First-principles data

CdSiPSb in I2_12_12_1 was studied in MACE-MPA-0 (machine-learned potential), where its lowest optical phonon at the zone centre (negative if imaginary) equals 41.87 cm⁻¹. Within r²SCAN, MgHfF6 in C2/m (at the lattice parameters of MgTiF6) is found to have a lowest optical phonon at the zone centre (negative if imaginary) of -74.20 cm⁻¹, a mean electronic relative permittivity of 2.062 and a long-wavelength refractive index (mean over directions) of 1.436. Pd2RhAl in P4/mmm was studied in HISS, where its lowest optical phonon at the zone centre (negative if imaginary) equals 130.9 cm⁻¹. NaTlI2 in R3m was studied in PET-MAD-S 1.6 (machine-learned potential), where its lowest optical phonon at the zone centre (negative if imaginary) equals 43.31 cm⁻¹.